Computed values

## the gas-phase protolysis TaCl5 + CH3SH → Ta(CH3S)Cl4 + HCl
transition-state theory with Eckart tunneling on r2SCAN-D4//ωB97X-D3(BJ) results
remark: the same calculation in ωB97M-V missed its lab check on rates
log10 of the rate constant in cm³ molecule⁻¹ s⁻¹ (100 °C, high-pressure limit): -16.0
log10 of the rate constant in cm³ molecule⁻¹ s⁻¹ (200 °C, high-pressure limit): -15.7
log10 of the rate constant in cm³ molecule⁻¹ s⁻¹ (300 °C, high-pressure limit): -15.4
log10 of the rate constant in cm³ molecule⁻¹ s⁻¹ (400 °C, high-pressure limit): -15.1

## gas-phase ligand exchange NiCp(NO) + AlH3 → NiH(NO) + AlH2Cp
transition-state theory with Eckart tunneling on r2SCAN-D4//ωB97X-D3(BJ) results
remark: not checked against measurements; in ωB97M-V at 300 °C it's limited by the products' separation, so only an upper bound; spin-contaminated; overstated, as the saddle lies below the reactants
log10 of the rate constant in cm³ molecule⁻¹ s⁻¹ (100 °C, high-pressure limit): -28.3
log10 of the rate constant in cm³ molecule⁻¹ s⁻¹ (200 °C, high-pressure limit): -23.7
log10 of the rate constant in cm³ molecule⁻¹ s⁻¹ (300 °C, high-pressure limit): -20.6
log10 of the rate constant in cm³ molecule⁻¹ s⁻¹ (400 °C, high-pressure limit): -18.5